DFT results

ordered Mg0.25Zn0.75Se in P-43m, cubic, gold atom occupying a magnesium lattice site (Au_Mg), chemically ordered alloy, elemental reservoirs (Δμi = 0 for all species) by HSE06 hybrid DFT (remark: not checked against measurements) => defect formation energy E^f for a mid-gap Fermi level 3.42 eV, energetically most favorable charge state, Fermi level halfway between VBM and CBM -1 e, defect formation energy ΔHD,q (q = +1, EF = EV) 3.46 eV, defect formation energy ΔHD,q (q = 0, EF = EV) 3.83 eV, defect formation energy ΔHD,q (q = -1, EF = EV) 4.74 eV
ordered Ga0.5Al0.5Sb in P-4m2, tetragonal, rhenium atom occupying a gallium lattice site (Re_Ga), chemically ordered alloy, elemental reservoirs (Δμi = 0 for all species) by HSE06 hybrid DFT (remark: a hybrid suits this metal reservoir poorly; not checked against measurements) => defect formation energy E^f for a mid-gap Fermi level 3.69 eV, energetically most favorable charge state, Fermi level halfway between VBM and CBM 0.00 e, defect formation energy ΔHD,q (q = +1, EF = EV) 3.57 eV, defect formation energy ΔHD,q (q = 0, EF = EV) 3.69 eV
Zn2SnO4 in P4122, Ta on Zn's site, on the 4a site with 6 O neighbours at a mean 2.13 Å, with the pure elements as reservoirs by r2SCAN with HSE06 band edges (remark: a lower state may be missing; an unsure finite-size correction; not checked against measurements) => defect formation energy E^f for a mid-gap Fermi level -4.93 eV, energetically most favorable charge state, Fermi level halfway between VBM and CBM 3 e